[HSE06 hybrid DFT] near-interface Ge dangling bond with two Si and one Ge back-bonds at SiO₂ on strain-relaxed Si₀.₅Ge₀.₅(001), 0.9 Å into the Si0.5Ge0.5 from interface 1, total charge 0, reaction: Ge• + H2S → Ge-SH + H (remark: one path at one site in one model; the released atom ends up bonded, not free; r2SCAN's zero-point terms may not suit the hybrids; not checked against measurements): transition-state energy relative to the isolated neutral dangling bond and gas-phase H₂S = 1.22 eV